Simulation summary

Task: estimate the r2SCAN meta-GGA result for HfTiIr(112) in Imma, orthorhombic.
Answer: surface energy 2.46 J/m²

Task: estimate the r2SCAN+U result for Cu2Ge3O8(100) in C2/m, monoclinic.
Answer: surface energy 0.66 J/m²

Q: What does r2SCAN+rVV10 give for the (010) surface of Ag2HgSI2 in Cmc21 (remark: perhaps lowered by a distortion)?
A: The surface energy is 0.26 J/m².

Q: What does r2SCAN meta-GGA give for Hf2NbMn8Al(01-12) in P3m1, trigonal?
A: The surface energy is 2.14 J/m².

Q: What does r2SCAN meta-GGA give for CaNb3O6(100) in Immm, orthorhombic?
A: The surface energy is 0.83 J/m².

Q: What does r2SCAN+U give for Mg7NiO8(100) in P4/mmm, tetragonal?
A: The surface energy is 1.10 J/m².

Q: What does r2SCAN meta-GGA give for the (30-1) surface of Tl2SnSeS2 in C2/m?
A: The surface energy is 0.16 J/m².

Q: What does r2SCAN+rVV10 give for RhTa3S6(0001) in P6322, hexagonal?
A: The surface energy is 0.89 J/m².

Task: estimate the r2SCAN+rVV10 result for the (001) surface of TiNbN2 in P4/mmm.
Answer: surface energy 1.76 J/m²

Task: estimate the r2SCAN meta-GGA result for the (211) surface of HfIrCu in Imma.
Answer: surface energy 2.11 J/m²

Q: What does r2SCAN+rVV10 give for CuTaF6(0001) in R-3, rhombohedral?
A: The surface energy is 0.39 J/m².

Task: estimate the r2SCAN+rVV10 result for La3B2N4(121) in Immm, orthorhombic.
Answer: surface energy 1.32 J/m²